Compound, Symmetry, System, Functional, Computed smallest direct gap [eV]
AgC2N3, Pnma, +1.2% biaxial strain in the (100) plane, hybrid DFT (HSE06), 5.064